First-principles data

rVV10 gives α-diniobium carbide in #62 a formation energy of -0.46 eV/atom. Experiment gives Nb2C (phase not stated) a formation enthalpy of -186.3 kJ/mol (298 K).